First-principles data

Nb2SrBa3O9 [P63/m] by DFT-HSE06 => calculated direct band gap 5.19 eV, calculated band gap including spin-orbit coupling 5.17 eV
C9H11NO3S [P21/m] by DFT-HSE06 => calculated direct band gap 3.85 eV, calculated band gap including spin-orbit coupling 3.83 eV
C30H30Gd2N2O16 [P-1] by DFT-HSE06 => calculated direct band gap 4.42 eV
Ru2CaO6 [P-31m] by DFT-HSE06 => calculated direct band gap 2.52 eV
RhMnCs2S4 [C2/c] by DFT-HSE06 => calculated direct band gap 0.91 eV
AuGeP2O8 [C2/m] by DFT-HSE06 => calculated direct band gap 2.24 eV, calculated band gap including spin-orbit coupling 2.04 eV
AuKCl4 [P21/c] by DFT-HSE06 => calculated direct band gap 2.56 eV, calculated band gap including spin-orbit coupling 2.59 eV, calculated minimum direct band gap with spin-orbit coupling 2.59 eV
RbGeH3 [P21/m] by DFT-HSE06 => calculated direct band gap 3.30 eV, calculated band gap including spin-orbit coupling 3.17 eV
NbH10C4OS2Cl3 [P1] by DFT-HSE06 => calculated direct band gap 3.24 eV, calculated band gap including spin-orbit coupling 3.16 eV
CrTlKO4 [Cmcm] by DFT-HSE06 => calculated direct band gap 2.85 eV, calculated band gap including spin-orbit coupling 2.78 eV, calculated minimum direct band gap with spin-orbit coupling 2.81 eV
C12H14N6O [Cc] by r²SCAN+rVV10 => calculated direct band gap 4.82 eV
CrCoS3 [P21/m] by DFT-HSE06 => calculated direct band gap 1.36 eV
C9H10NO9Sm [P-1] by r²SCAN+rVV10 (remark: 4f levels left out) => calculated direct band gap 2.98 eV
SnAsO5H [P-1] by DFT-HSE06 => calculated direct band gap 4.52 eV, calculated band gap including spin-orbit coupling 4.52 eV, calculated minimum direct band gap with spin-orbit coupling 4.52 eV
CaIn2S4 [Cmcm] by DFT-r2SCAN => calculated direct band gap 1.44 eV; vs experimental value: CaIn2S4 (Fd-3m): optical gap = 2.03 eV (powder, direct, hydrothermal microspheres, UV-Vis DRS Tauc plot)
InCl [Cmcm] by r²SCAN+rVV10 => calculated direct band gap 1.25 eV
GeSbSe [C2/m] by DFT-HSE06 => calculated direct band gap 1.14 eV, calculated band gap including spin-orbit coupling 0.53 eV, calculated minimum direct band gap with spin-orbit coupling 1.10 eV
C9H13ClCuN2O3 [P21] by DFT-HSE06 => calculated direct band gap 3.87 eV
U2CaCs2O7 [I4/mmm] by DFT-HSE06 => calculated direct band gap 3.77 eV
RbCuAuCl6 [P1] by DFT-HSE06 => calculated direct band gap 2.66 eV, calculated band gap including spin-orbit coupling 2.62 eV
Zn2RaO3 [I4/mmm] by DFT-HSE06 => calculated direct band gap 3.35 eV, calculated band gap including spin-orbit coupling 2.63 eV, calculated minimum direct band gap with spin-orbit coupling 3.35 eV
C11H12ClNO4S [P-1] by DFT-HSE06 => calculated direct band gap 3.75 eV, calculated band gap including spin-orbit coupling 3.72 eV
NaFr2SbCl6 [Fm-3m] by r²SCAN+rVV10 => calculated direct band gap 3.54 eV, calculated band gap including spin-orbit coupling 3.26 eV, calculated minimum direct band gap with spin-orbit coupling 3.44 eV
LiAcBe2H8 [P-3] by DFT-r2SCAN => calculated direct band gap 4.23 eV, calculated band gap including spin-orbit coupling 4.09 eV
MoV2RbO8 [P-1] by DFT-HSE06 => calculated direct band gap 1.43 eV
LiCoSe2O8 [C2/m] by r²SCAN+U => calculated direct band gap 1.18 eV
Li2FrI3 [P-4m2] by DFT-HSE06 => calculated direct band gap 4.89 eV, calculated band gap including spin-orbit coupling 4.55 eV, calculated minimum direct band gap with spin-orbit coupling 4.55 eV
UY3O7 [Cmcm] by DFT-HSE06 => calculated direct band gap 3.53 eV
Li5AgSe3 [C2/c] by DFT-HSE06 => calculated direct band gap 2.82 eV, calculated band gap including spin-orbit coupling 2.75 eV
Sm2ZnS2O14Te2 [P-1] by DFT-HSE06 (remark: 4f levels left out) => calculated direct band gap 5.96 eV, calculated band gap including spin-orbit coupling 5.80 eV, calculated minimum direct band gap with spin-orbit coupling 5.92 eV
Cu3Ra2O4Cl2 [I4/mmm] by DFT-HSE06 => calculated direct band gap 2.99 eV
PaYbSr2O6 [R-3m] by DFT-HSE06 => calculated direct band gap 4.85 eV